[PBEsol] WNbMo2 (P2/m, no. 10): mean distance from the W site to its 8 nearest neighbours = 2.740 Å